Be5P4F10 (space group P-4m2), element: P by r²SCAN-L → site-averaged ³¹P magnetic shielding σ_iso 821 ppm, spread in σ_iso(³¹P) between sites 0 ppm
LiBeP (space group P4/nmm), element: P by r²SCAN-L → site-averaged ³¹P magnetic shielding σ_iso 758 ppm, spread in σ_iso(³¹P) between sites 0 ppm